{"compound": "diamond cubic Si", "space_group": "Fd-3m", "system": "In on Si's site next to In on Si's site, charge -1, spin 1/2, about D3d symmetry, nucleus: Si with 4 Si at 2.34 to 2.36 Å, 5.83 Å from the atom with the most spin, mean of 6 alike", "method": "r2SCAN on HSE06 geometries", "remark": "the isotropic part lacks core polarization", "isotropic ²⁹Si hyperfine parameter A_iso [MHz]": -14.7, "anisotropic part b of the silicon-29 hyperfine interaction (where A∥ = a + 2b) [MHz]": -1.81}